First-principles data

TiVSi2 (space group Pmmm) by LDA -> D(E) averaged from about 0.2 eV below to about 0.2 eV above E_F 0.675 states/eV per atom
Sc2Ge2Se5 (space group P-3m1) by rev-vdW-DF2 -> mean atomic volume 23.5 Å³/atom
CaZn2S2Se (space group P3m1) by PBEsol+D3(BJ) -> mean atomic volume 22.9 Å³/atom
Cd2HgTe3 (space group P3m1), +1.5% shear strain between [1-100] and [11-20] by PBE0 -> calculated minimum vertical band gap 1.361 eV
ScY (space group P-6m2), +2.4% equibiaxial strain in (0001) by PBEsol -> D(E) averaged from about 0.2 eV below to about 0.2 eV above E_F 1.916 states/eV per atom, average band velocity magnitude at E_F 2.509 10⁵ m/s, E_strain 9.125 meV per atom, average in-plane stress (σ_xx + σ_yy)/2 (tensile > 0) 2.339 GPa
Re2WS3Se3, freestanding sheet, biaxially strained in plane by +2% by PBE -> E_strain 9.647 meV per atom, mean in-plane 2D stress (positive = tensile) 2.450 N/m
BiSnSbS4 (space group I-4m2) by PBE -> formation energy from the elements -0.24 eV per atom
Ga2TeSe (space group P63mc) by rev-vdW-DF2 (remark: without LO-TO splitting) -> top zone-centre optical mode 283 cm^-1
antiperovskite InSc3N (space group Pm-3m) by PET-OMat-S (machine-learned potential) -> lowest Γ-point phonon frequency excluding acoustic modes (imaginary reported as negative) 146.6 cm^-1
NiTaSi2 (space group I4/mmm) by SCAN -> D(E) averaged from about 0.2 eV below to about 0.2 eV above E_F 0.688 states/eV per atom, average band velocity magnitude at E_F 3.233 10⁵ m/s
Ge5Si9 (space group C2) by PBEsol -> calculated electronic band gap 0.54 eV
TiP (space group P63/mmc), on the lattice of TiAs by r²SCAN+rVV10 -> D(E) averaged from about 0.2 eV below to about 0.2 eV above E_F 0.489 states/eV per atom
WCr3O12 (space group Pm) by rev-vdW-DF2 -> directional harmonic mean hole mass ⟨1/m_h*⟩⁻¹ 2.248 m₀
WS2, sheet, -2% biaxial strain in its plane by PBEsol -> ionisation energy 5.66 eV
InBi (indium bismuthide) (space group P4/nmm), +2.4% uniaxial strain parallel to [001] by PBE+D3(BJ) -> lowest Γ-point phonon frequency excluding acoustic modes (imaginary reported as negative) 50.57 cm^-1
AlNbO4 (aluminum niobate) (space group P-4m2) by LDA (remark: doubtful) -> effective mass of electrons 0.68 m₀
Ge4STe3 (space group Pm), (010)-plane biaxial strain: +4.5%, cell clamped out of plane by r²SCAN+rVV10 (remark: doubtful: the cells may differ in a second way, such as a distortion that only some of them made, so their differences needn't come from the stated change) -> calculated minimum vertical band gap 0.487 eV
Al3As2Sb (space group I-4m2), Imm2 order by SevenNet-l3i5 (machine-learned potential) -> energy difference ΔE with respect to the I-4m2 ordered configuration 0.000 meV per atom
Li5NCl2 (space group R-3m), pressure: 3 GPa by HSEsol -> calculated electronic band gap 2.95 eV
In3PSb2 (space group I-4m2) by PBE (remark: without LO-TO splitting) -> top zone-centre optical mode 263 cm^-1
AlZnScO4 (space group R3m), -2.4% equibiaxial strain in (0001) by rigid-ion Morse (force field) -> mean atomic volume 10.4 Å³/atom
SnTi2SrO6 (space group Fm-3m) by PBEsol -> formation energy from the elements -2.79 eV per atom
CoFe7 (space group Im-3m), +1% equibiaxial strain in (001) by PBEsol -> net magnetic moment μ 2.22 Bohr magnetons per atom
Nb2HfN3 (space group P4/mmm), pressure: 4.5 GPa by r2SCAN -> D(E) averaged from about 0.4 eV below to about 0.4 eV above E_F 0.427 states/eV per atom